| crystal | system | theory | remark | quadrupole coupling C_Q of ¹⁷O [MHz] |
|---|---|---|---|---|
| melt-quenched amorphous InGaZnO4 (quench rate 270 K/ps) | O atom (bonded to 1 In, 1 Ga and 2 Zn; 3.25 Å from the defect) at interstitial H (charge -1; as H on metal; nearest metals In at 1.9 Å, In at 1.9 Å, Zn at 2.9 Å, Ga at 3.1 Å and Zn at 3.7 Å) | LAK on r²SCAN geometries | such values missed their lab check; a learned potential made the glass; usually not the lowest form at this charge | 2.47 |